We ran r2SCAN on monolayer NbOBr₂ in the NbOI₂ structure (ε_biaxial = +2%, optimised from a polar initial guess) (remark: not checked against measurements) and found that its 2D stress along the metal-oxygen chain axis (positive if tensile) is 1.83 N/m and its 2D stress along the halogen-bridged axis (positive if tensile) is 1.47 N/m.